Computed values

Si (001) (2×1 phase, H-capped elsewhere), band of the symmetric B-H stretch of BH2 bonded to two Si (one mode per cell) at the reacting site after the step BH3(g) → BH2* + H* (at neighbouring atoms of two dimers in one row (bare Si and bare Si)), 2.4 nm² surface cell / r²SCAN+rVV10 (remark: the product may have lower forms) / band position (harmonic approximation) 2542 cm⁻¹ / ν_anh (Morse estimate) 2441 cm⁻¹ / ω_harm (D in place of H) 1841 cm⁻¹
wurtzite gallium mononitride, N_i–Sc_Ga center, charge +2, spin 1/2, about Cs symmetry, nucleus: N with 3 Ga at 1.92 to 1.96 Å and 1 Sc at 2.03 Å, 2.8 Å from the atom with the most spin, mean of 2 alike / HSE06 hybrid DFT / ¹⁴N Fermi contact hyperfine constant 2.56 MHz / axial part b of the ¹⁴N hyperfine interaction (A∥ = a_iso + 2b) 1.04 MHz / ¹⁴N nuclear quadrupole coupling constant -2.13 MHz / nuclear quadrupole coupling asymmetry η 0.18 / Voronoi spin population of the atom 0.017 electrons / s-orbital spin population in the atom's PAW sphere 0.001 electrons
the aqueous cleavage of the Si-O bond of Si(OH)3-OSO2OH (a cluster model of SiO2 in sulfuric acid) by HO2⁻ (keeping its O-O bond), 3 further explicit waters, etchant at 1 mol/L, an alternative to the lowest path found, associative path / ωB97M-V/SMD//B3LYP-D4 (remark: this method missed its lab check) / Gibbs free energy barrier at 25 °C (largest rise from the reactants or any preceding minimum) 47.0 kJ mol⁻¹
zinc blende AlN co-doped with 25% Zn and 25% Sn on the cation sites, zero pressure, one Al24Zn12Sn12N48 SQS / HSE06 on r²SCAN+rVV10 geometries (remark: this method missed its lab check) / calculated band gap (counting any defect levels) 1.79 eV
anatase TiO2 (I41/amd) doped with Cl on 0.781% of the O sites (4.6×10²⁰ cm⁻³), periodic neutral doping, host r2SCAN lattice, single mirror plane at the site, without spin-orbit coupling / TASK on r²SCAN geometries (remark: the same calculation in HSE06 missed its lab check; another form is close in energy, and other methods may prefer it) / electron optical mass (pristine host, rigid-band model, same carrier concentration) 0.811 m_0 / unscreened plasma frequency ħω_p (rigid-band model of the undoped host, same electron density) 0.881 eV
clean monoclinic HfO2(001) slab, C atom (bonded to 3 H and C; one of 2 alike) of intact adsorbed Ru(EtCp)2, at a coverage of 0.95/nm² / r²SCAN ΔSCF on r²SCAN+rVV10 geometries (remark: not checked against measurements; the surface is metastable, as it has a lower form; partly dissociated, with a bond stretched by over 18%; a bond of the surface opens) / core-level C 1s binding-energy shift (relative to C bonded to 3 H and C in gaseous Ru(EtCp)2) -0.04 eV / initial-state part of the C 1s shift (relative to C bonded to 3 H and C in gaseous Ru(EtCp)2) 0.94 eV / final-state (screening) part of the C 1s shift (relative to C bonded to 3 H and C in gaseous Ru(EtCp)2) -0.98 eV
substrate-free HfO2 film 6 cation layers thick, cut parallel to the (001) plane of the antipolar Pbca crystal, indices based on a 10.0 × 5.2 × 5.0 Å unit cell, no adsorbates, 2 Y_Hf + 1 V_O per 52 Å² cell, dopants at the slab center / r²SCAN+rVV10 (remark: not checked against measurements) / average change in bond vectors upon doping, cation layer 1 counted inward from the surface, mean over both sides 0.18 angstrom / average change in bond vectors upon doping, cation layer 2 counted inward from the surface, mean over both sides 0.21 angstrom / average change in bond vectors upon doping, cation layer 3 counted inward from the surface, mean over both sides 0.29 angstrom
reaction MoH* → Mo* + H* on Mo/Si-terminated tetragonal MoSi2(110) / harmonic transition-state theory on r²SCAN+rVV10//rev-vdW-DF2 (remark: the same calculation in rev-vdW-DF2 missed its lab check on barriers) / log₁₀ of the forward rate constant k_f (s⁻¹) at 200 °C 9.2 / log₁₀ of the forward rate constant k_f (s⁻¹) at 300 °C 10.0 / log₁₀ of the forward rate constant k_f (s⁻¹) at 400 °C 10.6 / log10 of the reverse rate constant in s⁻¹ at 300 °C, per site at unit coverages 13.1